r-BN in R3m, carriers: holes
functional: PBEsol, with HSE06's band energies
remark: not converged
hole mobility along the highest-mobility axis (full matrix elements): 190 cm² V⁻¹ s⁻¹
basal-plane hole mobility (tetragonal, trigonal or hexagonal crystal): 190 cm² V⁻¹ s⁻¹
momentum relaxation time τ$_m$ for holes: 67 fs

AgMgBeAlTe$_4$ in I$\bar{4}$, #82, carriers: holes
functional: PBEsol, with HSE06's band energies
hole mobility along the highest-mobility axis (full matrix elements): 120 cm² V⁻¹ s⁻¹
basal-plane hole mobility (tetragonal, trigonal or hexagonal crystal): 110 cm² V⁻¹ s⁻¹
μ$_h$ along c (tetragonal, trigonal or hexagonal): 120 cm² V⁻¹ s⁻¹
weighted hole mobility μ(m*$_{DOS}$/m$_e$)^(3/2): 67 cm² V⁻¹ s⁻¹
momentum relaxation time τ$_m$ for holes: 41 fs
abs(S) at n$_h$ = 10¹⁸ cm⁻³ (same model): 430 μV/K

WTe$_2$ in P6$_3$/mmc, #194, carriers: holes
functional: PBEsol, with HSE06's band energies
hole mobility along the highest-mobility axis (full matrix elements): 330 cm² V⁻¹ s⁻¹
basal-plane μ$_p$: 330 cm² V⁻¹ s⁻¹
μ$_h$ along c (tetragonal, trigonal or hexagonal): 180 cm² V⁻¹ s⁻¹
weighted hole mobility μ(m*$_{DOS}$/m$_e$)^(3/2): 320 cm² V⁻¹ s⁻¹
momentum relaxation time τ$_m$ for holes: 110 fs
abs(S) at n$_h$ = 10¹⁸ cm⁻³ (same model): 470 μV/K

HgCdBe$_2$Te$_4$ in I$\bar{4}$2m, #121, carriers: holes
functional: PBEsol, with HSE06's band energies
hole mobility along the highest-mobility axis (full matrix elements): 380 cm² V⁻¹ s⁻¹
basal-plane hole mobility (tetragonal, trigonal or hexagonal crystal): 380 cm² V⁻¹ s⁻¹
μ$_h$ along c (tetragonal, trigonal or hexagonal): 250 cm² V⁻¹ s⁻¹
weighted hole mobility μ(m*$_{DOS}$/m$_e$)^(3/2): 43 cm² V⁻¹ s⁻¹
momentum relaxation time τ$_m$ for holes: 55 fs
abs(S) at n$_h$ = 10¹⁸ cm⁻³ (same model): 290 μV/K

chalcopyrite-type LiPN$_2$, carriers: holes
functional: PBEsol, with HSE06's band energies
hole mobility along the highest-mobility axis (full matrix elements): 57 cm² V⁻¹ s⁻¹
basal-plane hole mobility (tetragonal, trigonal or hexagonal crystal): 50 cm² V⁻¹ s⁻¹
μ$_h$ along c (tetragonal, trigonal or hexagonal): 57 cm² V⁻¹ s⁻¹
weighted hole mobility μ(m*$_{DOS}$/m$_e$)^(3/2): 300 cm² V⁻¹ s⁻¹
momentum relaxation time τ$_m$ for holes: 37 fs
abs(S) at n$_h$ = 10¹⁸ cm⁻³ (same model): 590 μV/K

VO(PO$_4$) in P4/n, #85, carriers: holes
functional: PBEsol, with HSE06's band energies
hole mobility along the highest-mobility axis (full matrix elements): 1 cm² V⁻¹ s⁻¹
basal-plane hole mobility (tetragonal, trigonal or hexagonal crystal): 0.0 cm² V⁻¹ s⁻¹
μ$_h$ along c (tetragonal, trigonal or hexagonal): 1 cm² V⁻¹ s⁻¹
weighted hole mobility μ(m*$_{DOS}$/m$_e$)^(3/2): 52 cm² V⁻¹ s⁻¹
momentum relaxation time τ$_m$ for holes: 3 fs
abs(S) at n$_h$ = 10¹⁸ cm⁻³ (same model): 790 μV/K

Cd$_2$GeSiP$_4$ in I$\bar{4}$, #82, carriers: holes
functional: PBEsol, with HSE06's band energies
hole mobility along the highest-mobility axis (full matrix elements): 450 cm² V⁻¹ s⁻¹
basal-plane hole mobility (tetragonal, trigonal or hexagonal crystal): 260 cm² V⁻¹ s⁻¹
μ$_h$ along c (tetragonal, trigonal or hexagonal): 450 cm² V⁻¹ s⁻¹
weighted hole mobility μ(m*$_{DOS}$/m$_e$)^(3/2): 94 cm² V⁻¹ s⁻¹
momentum relaxation time τ$_m$ for holes: 85 fs
abs(S) at n$_h$ = 10¹⁸ cm⁻³ (same model): 350 μV/K

ZrPtSi in F$\bar{4}$3m, #216, carriers: holes
functional: PBEsol, with HSE06's band energies
hole mobility along the highest-mobility axis (full matrix elements): 130 cm² V⁻¹ s⁻¹
weighted hole mobility μ(m*$_{DOS}$/m$_e$)^(3/2): 210 cm² V⁻¹ s⁻¹
momentum relaxation time τ$_m$ for holes: 61 fs
abs(S) at n$_h$ = 10¹⁸ cm⁻³ (same model): 490 μV/K
acoustic scattering fraction of the p-type resistivity ρ$_{ac}$/ρ (nearest 5%): 20 %
hole density-of-states effective mass (HSE06 bands): 1.37 m₀